{"formula": "C₃H₁₃Cl₂N₃OPt", "sg": "P-1", "xc": "r2SCAN+rVV10", "conduction-band effective mass [m_e]": 2.80}
{"formula": "LiSb₃O₄I₂", "sg": "Amm2", "xc": "DFT (r2SCAN)", "conduction-band effective mass [m_e]": 0.53}
{"formula": "Fr2S3", "sg": "Cmc21", "xc": "r2SCAN+rVV10", "conduction-band effective mass [m_e]": 0.65}
{"formula": "Ta₂Sm₄Na₂K₂O₁₃", "sg": "C2/c", "xc": "DFT (r2SCAN)", "conduction-band effective mass [m_e]": 0.68}
{"formula": "Sn₂SrCs₃Br₉", "sg": "P-3m1", "xc": "r2SCAN+rVV10", "conduction-band effective mass [m_e]": 0.48}
{"formula": "RbVO2(SO4)·3H2O", "sg": "P21", "xc": "DFT (r2SCAN)", "conduction-band effective mass [m_e]": 5.80}
{"formula": "Ca3Te2Se", "sg": "P-3m1", "xc": "r2SCAN+rVV10", "conduction-band effective mass [m_e]": 0.38}
{"formula": "SnTlLiF₄", "sg": "P2₁/m", "xc": "DFT (r2SCAN)", "conduction-band effective mass [m_e]": 1.50}
{"formula": "ZnCaRb₂F₆", "sg": "Fm-3m", "xc": "DFT (r2SCAN)", "conduction-band effective mass [m_e]": 0.51}
{"formula": "Mo₂TbSbO₉", "sg": "C2/c", "xc": "DFT (r2SCAN)", "conduction-band effective mass [m_e]": 2.70}
{"formula": "NbAg₃O₄", "sg": "Pmn2₁", "xc": "DFT (r2SCAN)", "conduction-band effective mass [m_e]": 1.50}
{"formula": "ZnCeBa₂Se₅", "sg": "Cmc2₁", "xc": "r2SCAN+rVV10", "conduction-band effective mass [m_e]": 26.00}
{"formula": "KZn4As2P", "sg": "P4/mmm", "xc": "DFT (r2SCAN)", "conduction-band effective mass [m_e]": 0.25}
{"formula": "Be₄Te₃Se", "sg": "P-4m2", "xc": "DFT (r2SCAN)", "conduction-band effective mass [m_e]": 0.40}
{"formula": "AlBiO₃", "sg": "I4/mcm", "xc": "DFT (r2SCAN)", "conduction-band effective mass [m_e]": 0.25}
{"formula": "RbCuMgF6", "sg": "Imma", "xc": "DFT (r2SCAN)", "conduction-band effective mass [m_e]": 5.80}
{"formula": "MoW₄O₁₂", "sg": "P1", "xc": "r2SCAN+U", "conduction-band effective mass [m_e]": 0.81}
{"formula": "SnPuNaBr₆", "sg": "P-31c", "xc": "r2SCAN+rVV10", "conduction-band effective mass [m_e]": 20.00}
{"formula": "FrRb2Au3Sb2", "sg": "R-3m", "xc": "r2SCAN+rVV10", "conduction-band effective mass [m_e]": 0.30}
{"formula": "MoSn₂KF₈", "sg": "P-1", "xc": "r2SCAN+U", "conduction-band effective mass [m_e]": 0.92}
{"formula": "Be2TeSe", "sg": "I-42d", "xc": "DFT (r2SCAN)", "conduction-band effective mass [m_e]": 0.37}
{"formula": "CuY₂S₄", "sg": "P2₁/c", "xc": "DFT (r2SCAN)", "conduction-band effective mass [m_e]": 2.00}
{"formula": "Hf₂ZnSrN₄", "sg": "Cmcm", "xc": "DFT (r2SCAN)", "conduction-band effective mass [m_e]": 0.56}
{"formula": "CdBeSe2", "sg": "P-4m2", "xc": "DFT (r2SCAN)", "conduction-band effective mass [m_e]": 0.18}